Calculated properties

| Formula | Symmetry | Case | Theory | Remark | Result |
|---|---|---|---|---|---|
| Li₂CdGeSe₂Te₂ | Fmm2 | -1% biaxial strain in the (010) plane | PET-OMat-S+D3(BJ) (machine-learned potential) | - | average volume per atom 26.4 Å^3/atom |
| AuCd₂AlSe₄ | I4̄2m | - | N12 | - | min. optical phonon freq. at Γ (imag. as negative) 14.81 1/cm |
| Ba₄H₄IBr₃ | I4mm | - | PET-MAD-S 1.6 (machine-learned potential) | - | min. optical phonon freq. at Γ (imag. as negative) 63.67 1/cm |
| BaIn2 | Imma | +1.5% biaxial strain in the (001) plane | mBEEF | - | average volume per atom 33.3 Å^3/atom |
| In3AsSb2 | Pmm2 | - | DFT-PBEsol | - | E_form -0.10 eV/atom |
| Ag₂Zn₂AlGaTe₆ | P1 | - | DFT-PBEsol | doubtful: the gap is so narrow that the bands may be inverted | directional harmonic mean hole mass ⟨1/mh*⟩⁻¹ 0.586 mₑ |
| NaMoAl₂F₆ | Fm3̄m | - | DFT-HSE06 | without LO-TO splitting | ω_max(Γ) 545 1/cm |
| Ti₃N | R3̄c | - | GFN1-xTB (tight binding) | - | average volume per atom 13.7 Å^3/atom |
| CaIn₂Sn₂ | P3̄m1 | - | DFT (LDA) | - | DOS near EF (about ±0.2 eV) 0.275 states/eV per atom |
| BaRhSiGe₂ | Fmm2 | - | DFT-r2SCAN | - | computed electronic band gap 0.00 eV |
| BaSrCa2S8 | P2 | - | SOGGA | - | directional harmonic mean hole mass ⟨1/mh*⟩⁻¹ 0.604 mₑ; G_Hill 17.22 GPa; E_Hill 45.85 GPa; maximum phonon frequency at Γ (simulation cell) 457.3 1/cm; VRH Poisson's ratio 0.331; isotropic aggregate VP 4.619 km s⁻¹ |
| La₂AgGa₃ | Cm | - | DFT-r2SCAN | - | DOS near EF (about ±0.2 eV) 0.398 states/eV per atom; Drude plasma energy ħω_p averaged over directions 2.219 eV; direction-averaged ρλ 43.11 10⁻¹⁶ Ω m² |